Computed values

At the DFT (r2SCAN) level, Bi segregant at the Σ11 (113)[11̄0] STGB in fcc Cu (most stable site, one solute atom per 0.85 nm²) shows a shortest Bi-Cu distance from the solute of 2.66 Å, a Bader charge on the Bi solute atom of 0.14 e and a V_Vor(Bi solute) of 14.2 Å3.